Simulation summary

| Compound | Symmetry | Theory | Result | measured |
|---|---|---|---|---|
| Ta3Nb3CN2 | P3m1 | MACE-MPA-0 (machine-learned potential) | elastic stiffness c44 51.52 GPa | - |
| ScLuAlInO6 | R3 | SevenNet-0 (machine-learned potential) | elastic stiffness c44 42.04 GPa; Poisson's ratio (Voigt–Reuss–Hill average) 0.291; longitudinal acoustic velocity (polycrystalline average) 6.041 km/s; transverse sound velocity vt of the polycrystalline aggregate 3.278 km/s; θD from elastic constants 465.1 K | - |
| B4PN3 | P-43m | PBEsol | elastic stiffness c44 308.1 GPa; Poisson's ratio (Voigt–Reuss–Hill average) 0.147; Vickers hardness predicted by an empirical model 40.38 GPa; longitudinal acoustic velocity (polycrystalline average) 13.96 km/s; transverse sound velocity vt of the polycrystalline aggregate 8.978 km/s; θD from elastic constants 1515 K | - |
| CdSn2SSe2 | P3m1 | r2SCAN+rVV10 | elastic stiffness c44 29.55 GPa; Poisson's ratio (Voigt–Reuss–Hill average) 0.317; longitudinal acoustic velocity (polycrystalline average) 3.926 km/s; transverse sound velocity vt of the polycrystalline aggregate 2.031 km/s; θD from elastic constants 232.8 K | - |
| Fe6GaBi | P-6m2 | SevenNet-0 (machine-learned potential) | elastic stiffness c44 21.62 GPa | - |
| Al3PAs2 | I-4m2 | GFN1-xTB (tight binding) | elastic stiffness c44 41.22 GPa | - |
| face-centered cubic aluminum | - | r2SCAN | elastic stiffness c44 50.10 GPa | C44 28.5 GPa (single crystal, 293 K, ultrasonic) |
| Sc2Zn2CP2 | P-6m2 | PET-OMAD-S (machine-learned potential) | elastic stiffness c44 38.57 GPa | - |